DFT results

We ran r²SCAN ΔSCF on r²SCAN+rVV10 geometries on an O atom (in CHO2; bonded to C, and to Ga of the surface; one of 2 alike) of reacted HCOOH (split into CHO2 (on Ga) and H (on N)) on bare GaN (10-10) substrate (at a coverage of 1.01/nm²) (remark: not checked against measurements; other products may be lower) and found that its O 1s XPS chemical shift referenced to the O atom bonded to C in the free HCOOH molecule is -1.17 eV, its ΔBE_initial(O 1s) vs. O bonded to C in HCOOH(g) is 1.09 eV and its O 1s BE shift due to final-state effects, referenced to O bound to C in HCOOH vapor is -2.26 eV.